r2SCAN meta-GGA gives Hf2SbAs (P63/mmc) an interband ε2 (3 eV) of 14 and an interband ε2 (5 eV) of 9.4.

r2SCAN meta-GGA gives tetragonal holmium indium germanide (Ho2InGe2) (P4/mbm) an interband ε2 (3 eV) of 21 and an interband ε2 (5 eV) of 8.0.

r2SCAN meta-GGA gives trigonal Ti3SiCN (P-3m1) an interband ε2 (3 eV) of 13 and an interband ε2 (5 eV) of 9.4.

r2SCAN meta-GGA predicts that Zr5ZnSb3 (P63/mcm) has an interband ε2 (0.5 eV) of 58, an interband ε2 (0.75 eV) of 44, an interband ε2 (1 eV) of 38, an interband ε2 (1.25 eV) of 31, an interband ε2 (1.5 eV) of 25 and an interband ε2 (2 eV) of 19.

r2SCAN meta-GGA gives La4NiGa3 (Pmm2) an interband ε2 (0.5 eV) of 56, an interband ε2 (0.75 eV) of 45, an interband ε2 (1 eV) of 36, an interband ε2 (1.25 eV) of 29, an interband ε2 (1.5 eV) of 24 and an interband ε2 (2 eV) of 23.

r2SCAN meta-GGA gives monoclinic W-Ru-Os compound W2Ru3Os3 (Pm) an interband ε2 (0.5 eV) of 110, an interband ε2 (0.75 eV) of 50, an interband ε2 (1 eV) of 37, an interband ε2 (1.25 eV) of 37, an interband ε2 (1.5 eV) of 33 and an interband ε2 (2 eV) of 26.

r2SCAN meta-GGA predicts that rhombohedral Sc-Zn-In compound Sc2Zn15In2 (R-3m) has an interband ε2 (0.5 eV) of 61, an interband ε2 (0.75 eV) of 51, an interband ε2 (1 eV) of 48, an interband ε2 (1.25 eV) of 41, an interband ε2 (1.5 eV) of 38 and an interband ε2 (2 eV) of 38.

r2SCAN meta-GGA gives HfRuGa (P-62m) an interband ε2 (3 eV) of 19 and an interband ε2 (5 eV) of 10.

r2SCAN meta-GGA predicts that rhombohedral lanthanum magnesium aluminum oxide (La2MgAlO6) (R-3) has an interband ε2 (3 eV) of 0.16 and an interband ε2 (5 eV) of 0.04.

r2SCAN meta-GGA predicts that orthorhombic vanadium nickel boride (V2Ni3B2) (Cmmm) has an interband ε2 (3 eV) of 19 and an interband ε2 (5 eV) of 8.0.

r2SCAN meta-GGA gives monoclinic Ca-Cu-Zn compound Ca2Cu3Zn2 (C2/m) an interband ε2 (3 eV) of 6.5 and an interband ε2 (5 eV) of 3.5.

r2SCAN meta-GGA gives Zr8C3As2N3 (P-3m1) an interband ε2 (3 eV) of 9.2 and an interband ε2 (5 eV) of 8.1.